At the r2SCAN+rVV10 level, the (001) surface of BaTeS3 in Pnma (ending in S over Ba, from the bulk band edges) shows an electron affinity χ of 2.82 eV.
According to r2SCAN, the TiYGe(101) surface in I4/mmm (terminated by half a plane of Ti, with Y beneath) has a Ti surface-atom displacement along the outward normal, referenced to the slab center of -0.20 Å.
At the r2SCAN with HSE06 band edges level, a gallium-on-yttrium antisite in GaY3S6 in Cmc21 (8b (0.18, 0.4, 0.09)) shows an E_ZPL (hole capture, initial charge -1) of 2.27 eV, a lattice relaxation energy for hole capture by the -1 charge state of 0.65 eV, a mean phonon energy of the q → q + 1 hole-capture transition with q = -1 of 27 meV, a lower-bound Huang-Rhys factor for capture of a hole by the defect with charge -1 of 23.8, a classical barrier height Eb for nonradiative h⁺ capture at q = -1 of 1.01 eV and an emission peak energy for radiative hole capture in charge state -1 of 1.62 eV.
At the r2SCAN level, the (10-10) surface of La3BeVS7 in P63 (ending in La over S, S and BeS) shows a La surface-atom displacement along the outward normal, referenced to the slab center of -0.32 Å.